With DFT (r2SCAN), we obtain for B substituting for C (next to 6 Ti) in Zr2WTi2C5 [R-3m] (1 in 20) a density of states within about 0.4 eV of the Fermi level of 0.234 states/eV per atom. With AM05, we obtain for a Sn-for-Al substitution in tetragonal AlCuPt₂ [I4/mmm, no. 139] (1-in-8 replacement) a density of states within about 0.4 eV of the Fermi level of 0.253 states/eV per atom. Calculations on the (110) surface plane of orthorhombic InHf₂B₂ [Cmmm, no. 65] (film thickness 12.1 Å) with DFT (r2SCAN) yield a density of states within about 0.2 eV of the Fermi level of 0.342 states/eV per atom. Calculations on Mg4Zn4S7Se [Pm] with CAM-B3LYP yield a theoretical widest gap near the Fermi level of 5.961 eV and a theoretical gap between filled and empty levels of 5.961 eV. With DFT-PBEsol, we obtain for Ca3Ni2O6 [I4/mmm] a density of states within about 0.4 eV of the Fermi level of 0.423 states/eV per atom, a spin polarisation near the Fermi level of 14.52 % and a largest spin moment on one atom of 0.562 μB. With DFT-PBEsol, we obtain for Li2BeGeSe4 [I-4] a hole mass (harmonic mean over directions) of 0.444 m_e, a shear modulus (Hill average) of 17.99 GPa, a Young's modulus (Hill average) of 47.23 GPa, an elastic constant C11 of 63.25 GPa, an elastic constant C12 of 26.28 GPa and an elastic constant C13 of 37.01 GPa. With DFT (r2SCAN), we obtain for a neutral B interstitial in CrPd4Au4 [I4/mmm] (27-atom cell) (remark: not the ground state; doubtful) a net spin moment of the cell of 12.09 μB. Calculations on the (100) surface plane of tetragonal AlInCu₂S₄ [I4̄2m, no. 121] (film thickness 10.8 Å) with DFT (r2SCAN) yield a surface energy of 0.95 J/m². With B3LYP+SOC, we obtain for the neutral Se vacancy (next to 1 Hg and 3 Zn) in orthorhombic ZnHgSe₂ [Pmn2₁, no. 31] (32-atom simulation cell) a theoretical widest gap near the Fermi level of 1.543 eV and a theoretical gap between filled and empty levels of 1.543 eV. With WC, we obtain for As substituting for W in NiWO4 [P2/c] (25% As) (remark: not the ground state) a net spin moment of the cell of 7.015 μB and a largest spin moment on one atom of 1.517 μB. Calculations on MgZnPbMnO6 [R3] with DD-RSH-CAM yield a theoretical band gap of 2.73 eV. Calculations on monoclinic ZrHfSSe₃ [Cm, no. 8] with SCAN yield a hole mass (harmonic mean over directions) of 0.293 m_e. With HISS, we obtain for the (110) surface plane of orthorhombic Co₂RhRb₂S₄ [Fmmm, no. 69] (film thickness 4.9 Å) a theoretical band gap of 1.56 eV. Calculations on cubic Cu₃Ti₃O [Fd3̄m, no. 227] with DFT-PBEsol yield a formation energy of -0.91 eV per atom. Calculations on the (100) surface plane of tetragonal PtFe₈ [I4/mmm, no. 139] (film thickness 12.8 Å) with DFT (r2SCAN) yield a density of states within about 0.2 eV of the Fermi level of 0.614 states/eV per atom, a spin polarisation near the Fermi level of -58.21 % and a largest spin moment on one atom of 3.137 μB. With DFT (r2SCAN), we obtain for an As-for-Si substitution (4-fold site) in tetragonal RuSrSi₃ [I4mm, no. 107] (1-in-27 replacement) a substitution energy of -0.28 eV.